Calculated properties

compound; space group; case; functional; CBM depth below vacuum [eV]
MgFe2O4; Cmcm, orthorhombic; (100) face, MgFe2O4 termination above MgFe2O4, from the bulk band edges; r2SCAN+U; 4.3
SrSnS3; Pnma, orthorhombic; (100) face, S termination above Sr, from the bulk band edges; DFT-HSE06; 4.8
KTi2H2F11; P-1, triclinic; (100) face, 2 F termination above F, from the bulk band edges; DFT-r2SCAN; 5.1
La3Si6N11; P4bm, tetragonal; (111) face, a half layer of N termination above 2 La, from the bulk band edges; DFT-HSE06; 0.5
MgSn2O3; Pnma, orthorhombic; (001) face, O termination above Sn, from the bulk band edges; DFT-HSE06; 3.4
half-Heusler TaCoSn; F-43m; (311) surface, ending in half a plane of Sn over Co, from the bulk band edges; DFT-HSE06; 3.9
NaNbO2F2; P21/c, monoclinic; (100) face, F termination above Na, from the bulk band edges; DFT-HSE06; 3.2
HgCdS2; Pna21, orthorhombic; (010) face, HgCdS2 termination above HgCdS2, from the bulk band edges; r2SCAN+rVV10; 5.2